Within DFT-r2SCAN, Ba3Sc2O5Te (P4/mmm) (at 300 K) is found to have a median free path (heat carriers) of 17 nm, a median speed (heat carriers) of 2.5 km/s and a median lifetime (heat carriers) of 9.1 ps.

MgAl3SiO6(BO3) (Pnma) (at 600 K) was studied in DFT-r2SCAN, where its median free path (heat carriers) equals 25 nm, its median speed (heat carriers) equals 4.7 km/s and its median lifetime (heat carriers) equals 4.2 ps.

Within DFT-r2SCAN, Be2Si2As3P (C2) (at 300 K) is found to have a median free path (heat carriers) of 610 nm, a median speed (heat carriers) of 3.5 km/s and a median lifetime (heat carriers) of 160 ps.

Within DFT-r2SCAN, D03 Ta3W (at 600 K) is found to have a median free path (heat carriers) of 36 nm, a median speed (heat carriers) of 2.0 km/s and a median lifetime (heat carriers) of 16 ps.

Mg4SnSi (R-3m) (at 600 K) was studied in DFT-r2SCAN, where its median free path (heat carriers) equals 15 nm, its median speed (heat carriers) equals 2.8 km/s and its median lifetime (heat carriers) equals 5.2 ps.

Within DFT-r2SCAN, alpha-NaCuPO4 (at 300 K) is found to have a median free path (heat carriers) of 11 nm, a median speed (heat carriers) of 2.6 km/s and a median lifetime (heat carriers) of 3.4 ps.

Ba3In2MoO9 (Immm) (at 300 K) was studied in DFT-r2SCAN, where its median free path (heat carriers) equals 9.0 nm, its median speed (heat carriers) equals 2.6 km/s and its median lifetime (heat carriers) equals 3.5 ps.

BaSn3O4 (P-62c) (at 300 K) was studied in DFT-r2SCAN, where its median free path (heat carriers) equals 41 nm, its median speed (heat carriers) equals 2.1 km/s and its median lifetime (heat carriers) equals 21 ps.

CaMg2N2 (P-3m1) (at 300 K) was studied in DFT-r2SCAN, where its median free path (heat carriers) equals 26 nm, its median speed (heat carriers) equals 5.3 km/s and its median lifetime (heat carriers) equals 4.9 ps.

Within r2SCAN+rVV10, Sc2Te3 (P-31c) (at 600 K) is found to have a median free path (heat carriers) of 26 nm, a median speed (heat carriers) of 2.0 km/s and a median lifetime (heat carriers) of 12 ps.

CaYAgSe3 (P2_1/m) (at 300 K) was studied in r2SCAN+rVV10, where its median free path (heat carriers) equals 22 nm, its median speed (heat carriers) equals 2.0 km/s and its median lifetime (heat carriers) equals 11 ps.

YAlTeO6 (P-31c) (at 300 K) was studied in DFT-r2SCAN, where its median free path (heat carriers) equals 46 nm, its median speed (heat carriers) equals 3.5 km/s and its median lifetime (heat carriers) equals 12 ps.

Within DFT-r2SCAN, MoPt (Pmma) (at 300 K) is found to have a median free path (heat carriers) of 27 nm, a median speed (heat carriers) of 2.2 km/s and a median lifetime (heat carriers) of 14 ps.

BaSrZn2O2Te2 (P3m1) (at 300 K) was studied in DFT-r2SCAN, where its median free path (heat carriers) equals 23 nm, its median speed (heat carriers) equals 1.7 km/s and its median lifetime (heat carriers) equals 13 ps.

Within r2SCAN+U, columbite-type NiV2O6 (Pbcn) (at 600 K) is found to have a median free path (heat carriers) of 11 nm, a median speed (heat carriers) of 3.7 km/s and a median lifetime (heat carriers) of 2.4 ps.

Within r2SCAN+rVV10, MgInGaSe4 (I-4) (at 600 K) is found to have a median free path (heat carriers) of 37 nm, a median speed (heat carriers) of 2.0 km/s and a median lifetime (heat carriers) of 17 ps.